First-principles data

Compound; Space group; Case; Method; Remark; Result
Rb2KAsF6; Fm-3m; +0.75% shear strain between [001] and [110]; GGA-PBEsol; -; "total energy per atom referenced to zero strain 0.012 meV atom⁻¹; σ_shear 0.022 GPa"
B2 ZnAu; Pm-3m; (001)-plane biaxial strain: -3.6%; GGA-PBEsol; doubtful; total energy per atom referenced to zero strain 4.658 meV atom⁻¹
MoSeTe; -; free-standing 2D crystal, in-plane strain: +1.2%, biaxial; MACE-MPA-0 (machine-learned potential); -; "total energy per atom referenced to zero strain 3.263 meV atom⁻¹; mean in-plane 2D stress (positive = tensile) 1.242 N/m"
Ba2SrTi3O9; Pmm2; -2.4% uniaxial strain along [001]; SevenNet-l3i5+D3(BJ) (machine-learned potential); -; "total energy per atom referenced to zero strain 2.560 meV atom⁻¹; stress along the uniaxial loading direction (positive for tension) -2.974 GPa"
rock-salt TiN; Fm-3m; +1% [001] uniaxial strain; MEAM (force field); -; "total energy per atom referenced to zero strain 1.623 meV atom⁻¹; stress along the uniaxial loading direction (positive for tension) 5.338 GPa"
hexagonal ZnTe; P63mc; (0001)-plane biaxial strain: +1.6%; GGA-PBE; -; "total energy per atom referenced to zero strain 4.092 meV atom⁻¹; mean in-plane stress (negative in compression) 1.431 GPa"
GeSb2Se2Te2; -; sheet, +2% uniaxial strain in its plane, at right angles to a shortest lattice vector, other dimensions held; DFT-LDA; -; "total energy per atom referenced to zero strain 2.442 meV atom⁻¹; uniaxial stress (tension positive) 1.904 N/m"
FeCoPt2B4; Pm; -0.8% biaxial strain in the (100) plane; MACE-MPA-0 (machine-learned potential); doubtful: it relaxed to a cell whose proportions differ from the given one's by over 8%; "total energy per atom referenced to zero strain 0.924 meV atom⁻¹; mean in-plane stress (negative in compression) -1.942 GPa"
Al2PAs; P3m1; under biaxial strain of +3.6% in the (0001) plane, other dimensions fixed; DFT-LDA; -; "total energy per atom referenced to zero strain 31.89 meV atom⁻¹; mean in-plane stress (negative in compression) 6.221 GPa"
NiPtGeSi; Pmn21; (100)-plane biaxial strain: +2.25%; GGA-PBE; doubtful: it includes the strain energy of another functional's geometry; total energy per atom referenced to zero strain -1.041 meV atom⁻¹
WTaC2; R-3m; strained +2.25% in shear between [11-20] and [0001]; PET-MAD-S 1.6 (machine-learned potential); -; "total energy per atom referenced to zero strain 3.651 meV atom⁻¹; σ_shear 4.891 GPa"
vacancy-ordered double perovskite HfCs2Cl6; -; (110)-plane biaxial strain: -1.5%; PET-OMat-S+D3(BJ) (machine-learned potential); -; "total energy per atom referenced to zero strain 1.095 meV atom⁻¹; mean in-plane stress (negative in compression) -0.366 GPa"